Calculated properties

Compound	Case	Functional	Remark	Result
an isolated pair of neutral V and Ta atoms	lowest electronic state found, relative to the separate atoms	scalar-relativistic PBE0	not checked against measurements; lacks spin-orbit coupling, which matters here	pair potential V(r) at r = 1.6 Å 1.707 eV; pair potential V(r) at r = 1.8 Å -1.360 eV; pair potential V(r) at r = 2 Å -1.869 eV
an isolated pair of neutral Ca and Sc atoms	lowest electronic state found, relative to the separate atoms	scalar-relativistic PBE0	not checked against measurements	pair potential V(r) at r = 0.2 Å 8118.1 eV; pair potential V(r) at r = 0.25 Å 5182.0 eV; pair potential V(r) at r = 0.3 Å 3410.9 eV; pair potential V(r) at r = 0.35 Å 2337.4 eV; pair potential V(r) at r = 0.4 Å 1651.5 eV; pair potential V(r) at r = 0.45 Å 1198.4 eV
an isolated pair of neutral Cs and Pb atoms	lowest electronic state found, relative to the separate atoms	scalar-relativistic PBE0	not checked against measurements; lacks spin-orbit coupling, which matters here	pair potential V(r) at r = 1.2 Å 171.3 eV; pair potential V(r) at r = 1.3 Å 116.9 eV; pair potential V(r) at r = 1.4 Å 81.12 eV; pair potential V(r) at r = 1.5 Å 56.97 eV; pair potential V(r) at r = 1.6 Å 40.28 eV; pair potential V(r) at r = 1.8 Å 20.26 eV
two-atom system of uncharged N and Cr in free space	lowest electronic state found, relative to the separate atoms	scalar-relativistic MP2	not checked against measurements	pair potential V(r) at r = 0.8 Å 56.95 eV; pair potential V(r) at r = 0.9 Å 29.83 eV; pair potential V(r) at r = 1 Å 14.80 eV; pair potential V(r) at r = 1.1 Å 6.017 eV; pair potential V(r) at r = 1.2 Å 0.736 eV; pair potential V(r) at r = 1.3 Å -2.053 eV